DFT results

Sr2Rh2Zn3 in #12 | DFT (r2SCAN) | critical temperature T_c (Coulomb pseudopotential μ* = 0.10): 0.13 K | critical temperature T_c (Coulomb pseudopotential μ* = 0.16): 0.00 K
NiZnSb in #216 | PBEsol+SOC | critical temperature T_c (Coulomb pseudopotential μ* = 0.10): 0.00 K | critical temperature T_c (Coulomb pseudopotential μ* = 0.16): 0.00 K